Computed values

hexagonal YNbN2 (P63/mmc), (0001) in-plane biaxial strain of +1.5% by mBEEF => volume 12.4 Å³ per atom
rhombohedral LaPdCuGa (R3m) by r2SCAN+rVV10 => density of states within about 0.2 eV of the Fermi level 0.630 states/eV per atom, mean Fermi velocity 4.570 10⁵ m/s
V2CIn (P63/mmc) by HSE06 hybrid DFT (remark: without LO-TO splitting) => top optical phonon 683 cm⁻¹
Sn3Si5 (R3m) by BLYP => energy of formation 0.19 eV per atom
tetragonal ZrNbRu (I4mm) by HISS => bulk modulus 201 GPa
orthorhombic KLiO (Cmce) by DFT-LDA => volume 13.6 Å³ per atom
Mg2STe (P3m1), +2.25% biaxial strain in the (0001) plane, other dimensions held by HSE06 hybrid DFT (remark: without LO-TO splitting) => top optical phonon 331 cm⁻¹
monoclinic ordered ZnS0.4Se0.2Te0.4 (Cm), (001) in-plane biaxial strain of +2% by SevenNet-0 (machine-learned potential) (remark: without LO-TO splitting) => top optical phonon 252 cm⁻¹